Calculated properties

TiAu3Zn3 [R-3], (0001) surface, 12.0 Å film by DFT-PBEsol → average DOS within approximately ±0.2 eV of the Fermi level 0.589 states/eV per atom, DOS spin polarization near EF 2.91 %, largest atomic spin magnetic moment 0.345 μ_B
CoNiCu2 [P-6m2], (11-20) surface, 6.2 Å film by DFT-r2SCAN → average DOS within approximately ±0.2 eV of the Fermi level 0.742 states/eV per atom, DOS spin polarization near EF -58.77 %, largest atomic spin magnetic moment 2.101 μ_B
SnSeTe(001) surface [Pnma, #62], 8.8 Å thick by DFT-r2SCAN → average DOS within approximately ±0.2 eV of the Fermi level 0.122 states/eV per atom
Ca2Pd3(100) surface [P4/mbm, #127], 14.0 Å thick by DFT-r2SCAN → average DOS within approximately ±0.2 eV of the Fermi level 0.308 states/eV per atom
B2 VRu [Pm-3m, #221] by DFT-HSE06 → average DOS within approximately ±0.2 eV of the Fermi level 1.222 states/eV per atom, mean Fermi speed 3.908 10⁵ m/s
HfTi2Sb, (001)-oriented film, about 8 Å thick, orientation given in the ordered crystal's axes, with niobium in place of the outermost titanium by DFT-HSE06 → average DOS within approximately ±0.2 eV of the Fermi level 0.700 states/eV per atom
CaNi2Ga(10-10) surface [P63/mmc, #194], 7.1 Å thick by DFT-r2SCAN → average DOS within approximately ±0.2 eV of the Fermi level 0.541 states/eV per atom
NpAsS(100) surface [P4/nmm, #129], 9.5 Å thick by DFT (LDA) → average DOS within approximately ±0.2 eV of the Fermi level 2.122 states/eV per atom, DOS spin polarization near EF 92.40 %, largest atomic spin magnetic moment 3.250 μ_B
MoIr3Al2(110) surface [P4/mmm, #123], 10.2 Å thick by DFT-HSE06 → average DOS within approximately ±0.2 eV of the Fermi level 0.424 states/eV per atom
HfZr5In6(001) surface [Immm, #71], 13.2 Å thick by DFT-r2SCAN → average DOS within approximately ±0.2 eV of the Fermi level 0.711 states/eV per atom
Mn4FePtNi4(110) surface [P4/m, #83], 14.1 Å thick by DFT-r2SCAN → average DOS within approximately ±0.2 eV of the Fermi level 0.458 states/eV per atom, DOS spin polarization near EF -32.76 %, largest atomic spin magnetic moment 4.204 μ_B
NbW2S4Te2 [Cm, #8] by DFT-r2SCAN → average DOS within approximately ±0.2 eV of the Fermi level 0.348 states/eV per atom